DFT results

4H-carborundum (space group P6₃mc), platinum atom occupying a silicon lattice site (Pt_Si), 4H polytype, charge -2, spin 1, on the hexagonal site of Si, about C3v symmetry, nucleus: Pt with 4 C at 2.09 to 2.13 Å, part of the defect and with the most spin | PBEsol on HSE06 geometries (remark: the ground state is unsure; a mean over unlike nuclei or directions) | net unpaired spin inside the atomic Voronoi polyhedron: 0.636 electrons